Simulation summary

Calculations on Ni4YB in P6/mmm (at 2.5 GPa) with DFT-r2SCAN yield a cell volume per atom of 12.0 Å³/atom.

With MACE-MPA-0 (machine-learned potential), we obtain for NbSc2KO6 in R3 a cell volume per atom of 13.3 Å³/atom.